According to DFT-PBEsol, Al replacing Pt (Al_Pt) in YPtCuGa2 (P4/nmm, no. 129) (sublattice concentration 1/6) (remark: doubtful: it relaxed to a cell whose proportions differ from the given one's by over 8%) has a substitution energy of 1.4 eV.
At the hybrid DFT (HSE06) level, S replacing O (S_O) (4-fold site) in NaBiZr2O6 (R3, no. 146) (sublattice concentration 1/18) shows a substitution energy of 2.8 eV.
At the rev-vdW-DF2 level, Ca replacing La (Ca_La) in LaPd2Sb2 (Cmme, no. 67) (sublattice concentration 1/6) (remark: doubtful: it includes the strain energy of another functional's geometry) shows a substitution energy of 0.9 eV.
At the PET-OMAD-S+D3(BJ) (machine-learned potential) level, Sn replacing In (Sn_In) in Hf6In2S (Fm-3m, no. 225) (sublattice concentration 1/8) shows a substitution energy of -0.5 eV.
At the DFT-PBEsol level, Be replacing Si (Be_Si) in CrB-type ScSi (Cmcm, no. 63) (sublattice concentration 1/14) shows a substitution energy of 1.4 eV.
According to DFT-PBEsol, Ni substituting for Cu (site 1 of 2) in Zr2PtPdCu2In2 (P-4m2) (1 in 8) has a substitution energy of -0.1 eV.
At the hybrid DFT (HSE06) level, In substituting for Ag in MoPd9Ag2 (P4/mmm) (1 in 4) shows a substitution energy of -2.3 eV.
According to hybrid DFT (HSE06), Se replacing Te (Se_Te) in Cu3NiTe4 (P-43m, no. 215) (sublattice concentration 1/16) (remark: doubtful: the cells may differ in a second way, such as a distortion that only some of them made, so their differences needn't come from the stated change) has a substitution energy of -0.6 eV.
According to hybrid DFT (HSE06), S substituting for Te (site 3 of 4) in Hg2Zn3SeTe4 (Cm) (1 in 12) (remark: doubtful: it includes the strain energy of another functional's geometry) has a substitution energy of 0.0 eV.
According to DFT (LDA), In substituting for Ga in Zr4GaSi (I422) (1 in 4) (remark: doubtful: it includes the strain energy of another functional's geometry) has a substitution energy of 1.2 eV.
According to BEEF-vdW, Ti replacing Ta (Ti_Ta) in Ta4AlSi (I422, no. 97) (sublattice concentration 1/16) (remark: doubtful: it includes the strain energy of another functional's geometry) has a substitution energy of -0.2 eV.
According to DFT (r2SCAN), Nb replacing Ti (Nb_Ti) in TiPt7 (C2/m, no. 12) (sublattice concentration 1/4) has a substitution energy of 0.9 eV.
According to DFT-PBEsol, In replacing Ga (In_Ga) in La2Ni3Ga2 (P2_1/m, no. 11) (sublattice concentration 1/8) has a substitution energy of 0.6 eV.
According to hybrid DFT (HSE06), Sb replacing Te (Sb_Te) in Ba2GeTe2F2 (P-4m2, no. 115) (sublattice concentration 1/8) (remark: doubtful: it includes the strain energy of another functional's geometry) has a substitution energy of 1.6 eV.
According to SevenNet-0 (machine-learned potential), Pb replacing As (Pb_As) in BaLaNi2As2 (P-3m1, no. 164) (sublattice concentration 1/8) has a substitution energy of 1.8 eV.
According to DFT (LDA), Si replacing Ge (Si_Ge) in MgAg2GeS4 (Pmn2_1, no. 31) (sublattice concentration 1/4) (remark: doubtful: it includes the strain energy of another functional's geometry) has a substitution energy of -1.0 eV.
According to r2SCAN+SOC, vanadium replacing Ta in TaRhSi (Pnma, no. 62) (sublattice concentration 1/8) (remark: doubtful: it includes the strain energy of another functional's geometry) has a substitution energy of 0.6 eV.
According to rMS-RPBEl, Tl replacing Al (Tl_Al) in V4MoAl (P4/mmm, no. 123) (sublattice concentration 1/4) (remark: doubtful: it includes the strain energy of another functional's geometry) has a substitution energy of 1.5 eV.
At the hybrid DFT (HSE06) level, Hf substituting for Cu in Ba2CuO3 (Immm) (1 in 5) shows a substitution energy of -6.5 eV.
According to r2SCAN+rVV10, C substituting for As (site 5 of 5) in In8PAs7 (Pmm2) (1 in 14) has a substitution energy of 3.4 eV.
At the optPBE-vdW level, Ti replacing Sc (Ti_Sc) in ScCu5 (F-43m, no. 216) (sublattice concentration 1/4) shows a substitution energy of 1.0 eV.
At the DFT (r2SCAN) level, Mn replacing Ni (Mn_Ni) (next to 12 Ni) in Ni7Sn (Fm-3m, no. 225) (sublattice concentration 1/28) (remark: doubtful) shows a substitution energy of -0.9 eV.
According to rMS-RPBEl, S replacing P (S_P) in RbK2P (Fm-3m, no. 225) (sublattice concentration 1/8) (remark: doubtful) has a substitution energy of -0.6 eV.
At the r2SCAN-L level, As substituting for Te in Pb2CdSeTe2 (P-3m1) (1 in 8) (remark: doubtful: it includes the strain energy of another functional's geometry) shows a substitution energy of 1.5 eV.